Calculated properties

Crystal & Space group & System & Functional & Result & measured \\
\hline
BaCaTi2O6 & Amm2 & - & r²SCAN & volumetric mass density 5.00 g cm⁻³; energy above the convex hull of competing phases 33 meV per atom; cohesive energy per atom 6.44 eV/atom & - \\
tetragonal Cu₂BeSiS₄ & #121 & - & r²SCAN+rVV10 & volumetric mass density 3.69 g cm⁻³; energy above the convex hull of competing phases 35 meV per atom; cohesive energy per atom 4.37 eV/atom & - \\
monoclinic Lu₈Bi₇SiO₃₂ & #5 & - & r²SCANh & volumetric mass density 9.56 g cm⁻³; energy above the convex hull of competing phases 55 meV per atom & - \\
cubic chromium rhodium nitride Cr₃RhN & #221 & - & r²SCAN & volumetric mass density 7.48 g cm⁻³; energy above the convex hull of competing phases 69 meV per atom; cohesive energy per atom 4.47 eV/atom; N(E_F) 0.74 per eV per atom & - \\
cubic La₃₂AsN₃₁ & #221 & - & r²SCAN & volumetric mass density 6.77 g cm⁻³; energy above the convex hull of competing phases 42 meV per atom; cohesive energy per atom 5.83 eV/atom & - \\
VCoSn4 & I422 & - & r²SCAN & volumetric mass density 8.19 g cm⁻³; energy above the convex hull of competing phases 96 meV per atom; cohesive energy per atom 3.70 eV/atom; N(E_F) 0.53 per eV per atom & - \\
tetragonal Co-Ni-In compound Co₈Ni₂₃In & #123 & - & r²SCAN & volumetric mass density 9.17 g cm⁻³; energy above the convex hull of competing phases 65 meV per atom; cohesive energy per atom 4.56 eV/atom; N(E_F) 1.20 per eV per atom & - \\
Be3As2 & Ia-3 & no spin & r²SCAN & volumetric mass density 3.95 g cm⁻³; cohesive energy per atom 3.57 eV/atom & - \\
rhombohedral La₂I₂Cl & #166 & - & r²SCAN+rVV10 & volumetric mass density 5.56 g cm⁻³; energy above the convex hull of competing phases 33 meV per atom; cohesive energy per atom 4.29 eV/atom; N(E_F) 0.49 per eV per atom & - \\
monoclinic calcium copper zinc sulfide Ca₇Cu₁₆ZnS₁₆ & #5 & - & r²SCAN & volumetric mass density 4.60 g cm⁻³; energy above the convex hull of competing phases 47 meV per atom; cohesive energy per atom 4.14 eV/atom & - \\
SnS2 & Fd-3m & - & r²SCAN & volumetric mass density 4.27 g cm⁻³; energy above the convex hull of competing phases -79 meV per atom; cohesive energy per atom 3.54 eV/atom & SnS2 (P-3m1): density = 4.6 g/cm³, cohesive energy = 3.49 eV per atom (heats of formation) \\
Bi4As3S & Pm & - & r²SCAN+rVV10 & volumetric mass density 8.40 g cm⁻³; energy above the convex hull of competing phases 72 meV per atom; cohesive energy per atom 2.85 eV/atom; N(E_F) 0.43 per eV per atom & - \\
tetragonal gallium titanium oxide GaTi₁₅O₃₂ & #115 & - & r²SCANh & volumetric mass density 3.98 g cm⁻³; energy above the convex hull of competing phases 45 meV per atom & - \\
GdHfB4 & P6/mmm & - & r²SCAN & volumetric mass density 9.48 g cm⁻³; energy above the convex hull of competing phases 10 meV per atom; cohesive energy per atom 6.67 eV/atom; N(E_F) 0.19 per eV per atom & - \\
Pd5Ag2Sn & I4/mmm & - & r²SCAN & volumetric mass density 11.23 g cm⁻³; energy above the convex hull of competing phases -9 meV per atom; cohesive energy per atom 3.98 eV/atom; N(E_F) 0.16 per eV per atom & - \\
In16As15N & I-43m & - & r²SCAN+rVV10 & volumetric mass density 5.69 g cm⁻³; energy above the convex hull of competing phases 28 meV per atom; cohesive energy per atom 3.23 eV/atom & - \\